Calculated properties

[r²SCAN] Al4La3Si6 [P-3m1], (0001) surface (remark: on the second side of (0001), next to Al and Si): r2SCAN E_act for surface dissociation of H2 (gas-phase initial state) = 0.691 eV, transition-state (TS) energy for H2 splitting at the r2SCAN level = 0.69 eV, r2SCAN final-state (FS) energy of H2 split into neighbouring adsorbates = -0.07 eV
[r²SCAN] Mg5Au2 [Ibam], (112) surface (remark: on (112), next to Au and Mg): r2SCAN E_act for surface dissociation of H2 (gas-phase initial state) = 0.74 eV, r2SCAN final-state (FS) energy of H2 split into neighbouring adsorbates = -0.45 eV, transition-state (TS) energy for H2 splitting at the r2SCAN level = 0.74 eV
[the study of a molecule's splitting in DFT (r²SCAN, on a path from the gas that only a learned potential relaxed)] Dy3Nd [P63/mmc], (0001) surface (remark: on (0001)): r2SCAN E_act for surface dissociation of H2 (gas-phase initial state) = 0 eV
[the study of a molecule's splitting in DFT (r²SCAN, on a path from the gas that only a learned potential relaxed)] V5GeSi2 [Fmmm], (111) surface (remark: on (111)): r2SCAN E_act for surface dissociation of H2 (gas-phase initial state) = 0 eV
[the study of a molecule's splitting in DFT (r²SCAN, on a path from the gas that only a learned potential relaxed)] NiU2C2 [I4/mmm], (110) surface (remark: on (110)): r2SCAN E_act for surface dissociation of H2 (gas-phase initial state) = 0 eV
[the study of a molecule's splitting in DFT (r²SCAN, on a path from the gas that only a learned potential relaxed)] Ta3Al2C [P4132], (110) surface (remark: on (110)): r2SCAN E_act for surface dissociation of H2 (gas-phase initial state) = 0 eV
[r²SCAN] SnMoO2 [C2/m], (001) surface (remark: on the O side of (001), next to Mo and O): r2SCAN E_act for surface dissociation of H2 (gas-phase initial state) = 0.963 eV, r2SCAN final-state (FS) energy of H2 split into neighbouring adsorbates = 0.36 eV, transition-state (TS) energy for H2 splitting at the r2SCAN level = 0.96 eV
[r²SCAN] Ba2Ti2O5 [P4/mmm], (001) surface (remark: on (001), next to Ba, O and Ti): r2SCAN E_act for surface dissociation of H2 (gas-phase initial state) = 0.433 eV, r2SCAN final-state (FS) energy of H2 split into neighbouring adsorbates = -0.37 eV, transition-state (TS) energy for H2 splitting at the r2SCAN level = 0.43 eV
[r²SCAN] chalcopyrite-type SnZnP2, (110) surface (remark: on (110), nearest to P and Sn): r2SCAN E_act for surface dissociation of H2 (gas-phase initial state) = 0.502 eV, transition-state (TS) energy for H2 splitting at the r2SCAN level = 0.50 eV
[r²SCAN] Cu3Zr3O [Fd-3m], (111) surface (remark: on the Zr side of (111), with the saddle 0.45 eV below the gas): r2SCAN E_act for surface dissociation of H2 (gas-phase initial state) = 0 eV
[r²SCAN] CdMg3Te4 [P-43m], (100) surface (remark: on (100), next to Mg and Te): r2SCAN E_act for surface dissociation of H2 (gas-phase initial state) = 1.426 eV, r2SCAN final-state (FS) energy of H2 split into neighbouring adsorbates = 1.28 eV, transition-state (TS) energy for H2 splitting at the r2SCAN level = 1.43 eV
[r²SCAN] Hg2SeS [P-4m2], (110) surface (remark: on (110), next to Hg and S): r2SCAN E_act for surface dissociation of H2 (gas-phase initial state) = 1.239 eV, r2SCAN final-state (FS) energy of H2 split into neighbouring adsorbates = 0.46 eV, transition-state (TS) energy for H2 splitting at the r2SCAN level = 1.24 eV
[r²SCAN] Sc3SbTe2 [R-3m], (01-12) surface (remark: on (01−12), next to Sc): r2SCAN E_act for surface dissociation of H2 (gas-phase initial state) = 0.026 eV, r2SCAN activation energy for dissociation of adsorbed H2 = 0.24 eV, transition-state (TS) energy for H2 splitting at the r2SCAN level = 0.03 eV, r2SCAN final-state (FS) energy of H2 split into neighbouring adsorbates = -0.33 eV
[r²SCAN] Sc3SiSe2 [Immm], (010) surface (remark: on (010), next to Sc and Si): r2SCAN E_act for surface dissociation of H2 (gas-phase initial state) = 0.557 eV, r2SCAN activation energy for dissociation of adsorbed H2 = 0.74 eV, transition-state (TS) energy for H2 splitting at the r2SCAN level = 0.56 eV, r2SCAN final-state (FS) energy of H2 split into neighbouring adsorbates = 0.49 eV
[r²SCAN] Bi2Tl3Rb3 [Cmcm], (010) surface (remark: on (010), next to Rb and Tl): r2SCAN E_act for surface dissociation of H2 (gas-phase initial state) = 0.932 eV, transition-state (TS) energy for H2 splitting at the r2SCAN level = 0.93 eV
[r²SCAN] ZnMg3Te4 [P-43m], (100) surface (remark: on (100), next to Mg and Te): r2SCAN E_act for surface dissociation of H2 (gas-phase initial state) = 1.37 eV, r2SCAN final-state (FS) energy of H2 split into neighbouring adsorbates = 1.25 eV, transition-state (TS) energy for H2 splitting at the r2SCAN level = 1.37 eV
[r²SCAN] Ga3CuMg3 [C2/m], (20-1) surface (remark: on (20−1), next to Ga and Mg): r2SCAN E_act for surface dissociation of H2 (gas-phase initial state) = 0.73 eV, r2SCAN final-state (FS) energy of H2 split into neighbouring adsorbates = -0.16 eV, transition-state (TS) energy for H2 splitting at the r2SCAN level = 0.73 eV
[r²SCAN] GaCr3N [P-4m2], (100) surface (remark: on the Cr2N side of (100), next to Cr): r2SCAN E_act for surface dissociation of H2 (gas-phase initial state) = 0.424 eV, r2SCAN final-state (FS) energy of H2 split into neighbouring adsorbates = -0.39 eV, transition-state (TS) energy for H2 splitting at the r2SCAN level = 0.42 eV
[r²SCAN] Y4GeN3 [P63/mmc], (21-30) surface (remark: on (21−30), with the saddle 0.18 eV below the gas): r2SCAN E_act for surface dissociation of H2 (gas-phase initial state) = 0 eV
[r²SCAN] BiInTe [P-3m1], (01-13) surface (remark: on (01−13), next to In and Te): r2SCAN E_act for surface dissociation of H2 (gas-phase initial state) = 0.843 eV, transition-state (TS) energy for H2 splitting at the r2SCAN level = 0.84 eV, r2SCAN final-state (FS) energy of H2 split into neighbouring adsorbates = 0.32 eV
[r²SCAN] SnHgCu2Te3S [Cm], (010) surface (remark: on the CuTe2 side of (010), next to Cu and Te): r2SCAN E_act for surface dissociation of H2 (gas-phase initial state) = 0.97 eV, transition-state (TS) energy for H2 splitting at the r2SCAN level = 0.97 eV, r2SCAN final-state (FS) energy of H2 split into neighbouring adsorbates = 0.66 eV
[r²SCAN] BePu2Si3 [Fmmm], (111) surface (remark: on (111), with the saddle 0.10 eV below the gas): r2SCAN E_act for surface dissociation of H2 (gas-phase initial state) = 0 eV
[r²SCAN] InY4N3 [P63/mmc], (0001) surface (remark: on the Y side of (0001), nearest to Y): r2SCAN E_act for surface dissociation of H2 (gas-phase initial state) = 0.154 eV, transition-state (TS) energy for H2 splitting at the r2SCAN level = 0.15 eV
[r²SCAN] CoIr3 [I4/mmm], (112) surface (remark: on (112), nearest to Ir): r2SCAN E_act for surface dissociation of H2 (gas-phase initial state) = 0.01 eV, transition-state (TS) energy for H2 splitting at the r2SCAN level = 0.01 eV, r2SCAN final-state (FS) energy of H2 split into neighbouring adsorbates = -1.07 eV
[r²SCAN] Zn3MgO4 [Pmc21], (010) surface (remark: on (010), nearest to O and Zn): r2SCAN E_act for surface dissociation of H2 (gas-phase initial state) = 0.044 eV, r2SCAN activation energy for dissociation of adsorbed H2 = 0.19 eV, transition-state (TS) energy for H2 splitting at the r2SCAN level = 0.04 eV
[r²SCAN] SnNi2Gd [Pmma], (001) surface (remark: on (001), next to Gd and Sn): r2SCAN E_act for surface dissociation of H2 (gas-phase initial state) = 0.29 eV, r2SCAN activation energy for dissociation of adsorbed H2 = 0.42 eV, transition-state (TS) energy for H2 splitting at the r2SCAN level = 0.29 eV, r2SCAN final-state (FS) energy of H2 split into neighbouring adsorbates = 0.02 eV
[r²SCAN] SnAuCu [I4/mmm], (001) surface (remark: on (001), next to Au and Sn): r2SCAN E_act for surface dissociation of H2 (gas-phase initial state) = 1.127 eV, r2SCAN final-state (FS) energy of H2 split into neighbouring adsorbates = 0.70 eV, transition-state (TS) energy for H2 splitting at the r2SCAN level = 1.13 eV
[r²SCAN] Mo2Ni6P3 [Pmmn], (010) surface (remark: on the Ni side of (010), with the saddle 0.58 eV below the gas): r2SCAN E_act for surface dissociation of H2 (gas-phase initial state) = 0 eV
[r²SCAN] In2Mg7 [P-31m], (2-1-11) surface (remark: on (2−1−11), next to Mg): r2SCAN E_act for surface dissociation of H2 (gas-phase initial state) = 0.901 eV, r2SCAN final-state (FS) energy of H2 split into neighbouring adsorbates = -0.24 eV, transition-state (TS) energy for H2 splitting at the r2SCAN level = 0.90 eV
[r²SCAN] AgTmTe2 [P3m1], (11-20) surface (remark: on (11−20), next to Ag, Te and Tm): r2SCAN E_act for surface dissociation of H2 (gas-phase initial state) = 1.014 eV, r2SCAN activation energy for dissociation of adsorbed H2 = 1.22 eV, transition-state (TS) energy for H2 splitting at the r2SCAN level = 1.01 eV, r2SCAN final-state (FS) energy of H2 split into neighbouring adsorbates = 0.55 eV
[r²SCAN] Ni4YB [P6/mmm], (0001) surface (remark: on the Ni side of (0001), with the saddle 0.27 eV below the gas): r2SCAN E_act for surface dissociation of H2 (gas-phase initial state) = 0 eV
[the study of a molecule's splitting in DFT (r²SCAN, on a path from the gas that only a learned potential relaxed)] Gd4Ni3C5 [C2/m], (201) surface (remark: on (201)): r2SCAN E_act for surface dissociation of H2 (gas-phase initial state) = 0 eV